Computed values

At the r²SCAN+rVV10 level, 1L Ga2SeTe2 (α-In2Se3 prototype, bottom→top Te-Ga-Se-Ga-Te) (second-lowest form kept from a search in a 1×1 cell, on the polar form's lattice, space group Cm) (remark: not checked against measurements; the polar form has no barrier to reversal; only roughly relaxed, and may have returned to the polar or another known form) shows a size of the electrostatic potential jump across it of 0.12 V and a thickness d (outermost atomic plane to outermost atomic plane) of 6.72 Å.